crystal	symmetry	method	remark	net spin moment [Bohr magnetons per atom]
rhombohedral potassium tantalum oxide (K₁₂TaO₆)	R3̄	r2SCAN	-	0.00
cubic cadmium(II) telluride	Pa3̄	r2SCAN+rVV10	-	0.00
stannite Cu₂CdSiTe₄	I4̄2m	r2SCAN+rVV10	-	0.00
ZnZr2WO8	P-1	r2SCAN	-	0.00
orthorhombic cesium magnesium phosphide (CsMgP₇)	P2₁2₁2₁	r2SCAN+rVV10	-	0.00
MgMn(CN2)2	R-3m	r2SCAN	-	0.00
orthorhombic samarium indium sulfide (Sm₃InS)	Pnma	r2SCAN+rVV10	4f moments left out; the magnetic order is undecided	0.19
Rb4NaSn8TeBr3Cl16	P1	HSEsol	-	0.00
tetragonal Al₂GeTe	I4̄2d	HSE06	-	0.00
monoclinic CsTlZrTe₂Se	P2₁/c	r2SCAN	-	0.00
HfPt2	Fm-3m	r2SCAN	-	0.00
CuFe2S3	Cmc21	r2SCAN	-	0.00
monoclinic zinc titanium tungsten oxide (ZnTiWO₆)	P2₁	r2SCAN	-	0.00
monoclinic dibismuth tetroxide	C2/c	r2SCAN	-	0.00
tetragonal AgPN₂	I4̄2d	HSE06	-	0.00
15R-zinc monosulfide	-	HSE06	-	0.00
orthorhombic perovskite sodium metaantimonate	-	r2SCAN	-	0.00
monoclinic Cd₄InGaAs₂S₄	Cm	r2SCAN+rVV10	-	0.00
triclinic As₂O₂S	P1	r2SCAN+rVV10	-	0.00
half-Heusler ZrPdPb	F4̄3m	r2SCAN	-	0.00
monoclinic sodium nickel tin oxide (Na₂NiSnO₄)	P2/m	r2SCAN+U	-	0.00
ScAg3In2	P63/mmc	r2SCAN	-	0.00
SrTeO3	Pnnm	r2SCANh	-	0.00
trigonal BaCuAsSe₃	P3̄	r2SCAN+rVV10	-	0.00
trigonal bismuth antimonide (Bi₁₃Sb₂)	P3̄m1	r2SCAN+rVV10	-	0.00
PtSnO4	I4/m	r2SCAN	-	0.00
NaNbO3	Pc	PBEsol	-	0.00
Ca3Ni8ScO16	Pm	r2SCAN	-	0.32
triclinic Li₂Cd₃GeTe₃SeS₂	P1	r2SCAN+rVV10	-	0.00
orthorhombic thallium titanium fluoride (Tl₅TiF₉)	Pmc2₁	r2SCAN	-	0.00
Al2Si	Immm	r2SCAN	-	0.00
orthorhombic cesium zinc phosphide (CsZnP)	Cmcm	HSE06	-	0.00